Simulation summary

Q: What does PBEsol give for W hopping between interstitial positions in rutile germania (path: the lowest for long-range travel along one line, charge +3) (remark: a rival form or path lies close; the supercell may bias an open shell's anisotropy; not checked against measurements)?
A: The strain derivative of the migration barrier for biaxial strain in the (001) plane (tensile positive) is -121 meV/%, the min. dE_m/dε over orientations (uniaxial stress ∥ [100], tensile ε > 0) is -57 meV/% and the maximum strain derivative of the migration barrier over orientations, uniaxial stress along [100] (tensile strain positive) is -4 meV/%.